| crystal | case | theory | remark | quadrupole coupling C_Q of ¹⁷O [MHz] |
|---|---|---|---|---|
| a-InGaZnO₄ | O atom (bonded to 4 Zn; 3.23 Å from the defect) at interstitial H (charge -1; as a hydroxyl; nearest metals In at 2.5 Å, In at 2.5 Å, In at 2.6 Å, Zn at 2.9 Å and Ga at 3.1 Å) | HSE06 on r2SCAN geometries | such values missed their lab check; a learned potential made the glass; metals trap two of the electrons, and in HSE06 such forms are almost never as stable as charge +1; includes a lasting rearrangement of the glass | 2.45 |